First-principles data

amorphous oxide with a metal composition of In:Ga:Zn = 5:1:3, metal with a share of the trapped electrons at interstitial H (charge -1; with two electrons trapped on metals) by HSE06 on r2SCAN geometries (remark: such values missed their lab check; a learned potential made the glass; most sites may ionize in a larger cell; most sites include a lasting rearrangement of the glass; most sites are probably less stable than at charge +1) => size of the quadrupole coupling C_Q of ⁶⁷Zn (mean over 7 sites where that is Zn) 18.7 MHz, size of the quadrupole coupling C_Q of ⁶⁷Zn (lowest of 7 sites where that is Zn) 11.2 MHz, size of the quadrupole coupling C_Q of ⁶⁷Zn (highest of 7 sites where that is Zn) 23.5 MHz, scatter (1σ) of the size of the quadrupole coupling C_Q of ⁶⁷Zn (over 7 sites where that is Zn) 5.3 MHz
amorphous indium zinc oxide with an atomic In:Zn ratio of 1:1, metal with a share of the trapped electrons at an O vacancy holding one H (charge -1; with two electrons trapped on metals) by LAK on r2SCAN geometries (remark: such values missed their lab check; a learned potential made the glass; most sites may ionize in a larger cell; most sites are probably less stable than at charge +1) => size of the quadrupole coupling C_Q of ⁶⁷Zn (mean over 7 sites where that is Zn) 21.0 MHz, size of the quadrupole coupling C_Q of ⁶⁷Zn (lowest of 7 sites where that is Zn) 9.4 MHz, size of the quadrupole coupling C_Q of ⁶⁷Zn (highest of 7 sites where that is Zn) 43.0 MHz, scatter (1σ) of the size of the quadrupole coupling C_Q of ⁶⁷Zn (over 7 sites where that is Zn) 10.8 MHz
amorphous In-Ga-Zn oxide (In:Ga:Zn = 4:1:1), metal atom (of those within 4 Å) whose 1s level changes most at interstitial H (charge +1) by LAK on r2SCAN geometries (remark: such values missed their lab check; a learned potential made the glass; some sites include a lasting rearrangement of the glass) => size of the quadrupole coupling C_Q of ⁶⁷Zn (mean over 4 sites where that is Zn) 23.7 MHz, size of the quadrupole coupling C_Q of ⁶⁷Zn (lowest of 4 sites where that is Zn) 15.0 MHz, size of the quadrupole coupling C_Q of ⁶⁷Zn (highest of 4 sites where that is Zn) 28.8 MHz, scatter (1σ) of the size of the quadrupole coupling C_Q of ⁶⁷Zn (over 4 sites where that is Zn) 6.1 MHz
amorphous gallium zinc oxide with an atomic Ga:Zn ratio of 1:5, metal with a share of the trapped electrons at interstitial H (charge -1; with two electrons trapped on metals) by r2SCAN (remark: such values missed their lab check; a learned potential made the glass; most sites may ionize in a larger cell; most sites include a lasting rearrangement of the glass; most sites are probably less stable than at charge +1) => size of the quadrupole coupling C_Q of ⁶⁷Zn (mean over 42 sites where that is Zn) 24.6 MHz, size of the quadrupole coupling C_Q of ⁶⁷Zn (lowest of 42 sites where that is Zn) 5.8 MHz, size of the quadrupole coupling C_Q of ⁶⁷Zn (highest of 42 sites where that is Zn) 42.4 MHz, scatter (1σ) of the size of the quadrupole coupling C_Q of ⁶⁷Zn (over 42 sites where that is Zn) 9.7 MHz, size of the quadrupole coupling C_Q of ⁶⁷Zn (mean over the 9 sites where it's bonded to 2 O) 38.7 MHz, size of the quadrupole coupling C_Q of ⁶⁷Zn (mean over the 33 sites where it's bonded to 3 O) 20.8 MHz
amorphous Ga-Zn oxide (Ga:Zn = 1:2), metal atom (of those within 4 Å) whose 1s level changes most at interstitial H (charge +1) by r2SCAN (remark: such values missed their lab check; a learned potential made the glass; some sites include a lasting rearrangement of the glass) => size of the quadrupole coupling C_Q of ⁶⁷Zn (mean over 17 sites where that is Zn) 25.0 MHz, size of the quadrupole coupling C_Q of ⁶⁷Zn (lowest of 17 sites where that is Zn) 7.7 MHz, size of the quadrupole coupling C_Q of ⁶⁷Zn (highest of 17 sites where that is Zn) 50.1 MHz, scatter (1σ) of the size of the quadrupole coupling C_Q of ⁶⁷Zn (over 17 sites where that is Zn) 9.9 MHz